First-principles data

* slab model of the monoclinic ZrO2 (010) surface (P21/c, free-standing, 6 cation layers), with 1 HCl taken up on each face per 27 Å² cell: r2SCAN+rVV10 (remark: not checked against measurements) d_1,2 (cation layers numbered from the surface, mean of both surfaces) 2.617 angstrom, d_2,3 (cation layers numbered from the surface, mean of both surfaces) 2.626 angstrom, d_3,4 (cation layers numbered from the surface, mean of both surfaces) 2.613 angstrom
* slab model of the monoclinic HfO2 (001) surface (P21/c, free-standing, 6 cation layers), 2×1 cell, bare: r2SCAN+rVV10 (remark: not checked against measurements) d_1,2 (cation layers numbered from the surface, mean of both surfaces) 2.631 angstrom, d_2,3 (cation layers numbered from the surface, mean of both surfaces) 2.624 angstrom, d_3,4 (cation layers numbered from the surface, mean of both surfaces) 2.618 angstrom
* freestanding corundum-type Al2O3 (α phase, R-3c) nanosheet with (11-20) faces and a thickness of 4 cation layers, indexed on a 4.8 × 4.8 × 13.0 Å cell, bare: r2SCAN+rVV10 (remark: not checked against measurements) d_1,2 (cation layers numbered from the surface, mean of both surfaces) 2.357 angstrom, d_2,3 (cation layers numbered from the surface, mean of both surfaces) 2.388 angstrom
* isolated slab with 8 metal-atom layers built from bulk P42/nmc Hf0.5Zr0.5O2 in the (112) orientation, indexed on a 3.6 × 3.6 × 5.2 Å cell, Hf and Zr in alternate planes, with 5 H2O taken up on each face per 37 Å² cell: r2SCAN+rVV10 (remark: not checked against measurements; the film left that phase as it relaxed, and what it became depends on the search) d_1,2 (cation layers numbered from the surface, mean of both surfaces) 1.621 angstrom, d_2,3 (cation layers numbered from the surface, mean of both surfaces) 2.035 angstrom, d_3,4 (cation layers numbered from the surface, mean of both surfaces) 1.607 angstrom, d_4,5 (cation layers numbered from the surface, mean of both surfaces) 2.042 angstrom
* isolated MgO(110) slab of 10 cation planes built from the B1 (Fm-3m) phase, at +2% biaxial strain, bare: r2SCAN+rVV10 (remark: not checked against measurements) d_1,2 (cation layers numbered from the surface, mean of both surfaces) 1.248 angstrom, d_2,3 (cation layers numbered from the surface, mean of both surfaces) 1.582 angstrom, d_3,4 (cation layers numbered from the surface, mean of both surfaces) 1.425 angstrom, d_4,5 (cation layers numbered from the surface, mean of both surfaces) 1.490 angstrom, d_5,6 (cation layers numbered from the surface, mean of both surfaces) 1.453 angstrom
* unsupported (-201) thin film of β-phase (C2/m) Ga2O3 with a thickness of 6 cation layers, indexed on a 12.2 × 3.0 × 5.8 Å cell, 2×1 cell, with 2 HCl taken up on each face per 45 Å² cell: r2SCAN+rVV10 (remark: not checked against measurements) d_1,2 (cation layers numbered from the surface, mean of both surfaces) 1.889 angstrom, d_2,3 (cation layers numbered from the surface, mean of both surfaces) 2.845 angstrom, d_3,4 (cation layers numbered from the surface, mean of both surfaces) 1.843 angstrom
* isolated GaN(100) slab of 9 cation planes built from the B1 (Fm-3m) phase, bare: r2SCAN+rVV10 (remark: not checked against measurements) d_1,2 (cation layers numbered from the surface, mean of both surfaces) 2.054 angstrom, d_2,3 (cation layers numbered from the surface, mean of both surfaces) 2.118 angstrom, d_3,4 (cation layers numbered from the surface, mean of both surfaces) 2.107 angstrom, d_4,5 (cation layers numbered from the surface, mean of both surfaces) 2.108 angstrom
* freestanding rutile-type TiO2 (P42/mnm) nanosheet with (100) faces and a thickness of 6 cation layers, 2×2 cell, with 8 H2O taken up on each face per 54 Å² cell: r2SCAN+rVV10 (remark: not checked against measurements) d_1,2 (cation layers numbered from the surface, mean of both surfaces) 2.285 angstrom, d_2,3 (cation layers numbered from the surface, mean of both surfaces) 2.314 angstrom, d_3,4 (cation layers numbered from the surface, mean of both surfaces) 2.281 angstrom
* freestanding rutile-type SnO2 (P42/mnm) nanosheet with (001) faces and a thickness of 7 cation layers, bare: r2SCAN+rVV10 (remark: not checked against measurements) d_1,2 (cation layers numbered from the surface, mean of both surfaces) 1.304 angstrom, d_2,3 (cation layers numbered from the surface, mean of both surfaces) 1.763 angstrom, d_3,4 (cation layers numbered from the surface, mean of both surfaces) 1.559 angstrom
* substrate-free film of 10 cation layers cut parallel to (001) from crystalline GeO2 of the α-PbO2 structure type (Pbcn), indexed on a 4.3 × 5.3 × 4.8 Å cell, bare: r2SCAN+rVV10 (remark: not checked against measurements) d_1,2 (cation layers numbered from the surface, mean of both surfaces) 2.433 angstrom, d_2,3 (cation layers numbered from the surface, mean of both surfaces) 2.402 angstrom, d_3,4 (cation layers numbered from the surface, mean of both surfaces) 2.383 angstrom, d_4,5 (cation layers numbered from the surface, mean of both surfaces) 2.388 angstrom, d_5,6 (cation layers numbered from the surface, mean of both surfaces) 2.385 angstrom
* a free-standing (0001) film of 6 cation layers cut from wurtzite (P63mc) AlN, 2×2 cell, with 2 × (Cl⁻ added on the positive face and H⁺ added on the negative face) per 33 Å² cell: r2SCAN+rVV10 (remark: not checked against measurements) cation sublattice layer spacing L1–L2 (L1 at the positive face of the polarization P) 2.403 angstrom, cation sublattice layer spacing L2–L3 (L1 at the positive face of the polarization P) 2.439 angstrom, cation sublattice layer spacing L3–L4 (L1 at the positive face of the polarization P) 2.430 angstrom, cation sublattice layer spacing L4–L5 (L1 at the positive face of the polarization P) 2.436 angstrom, cation sublattice layer spacing L5–L6 (L1 at the positive face of the polarization P) 2.411 angstrom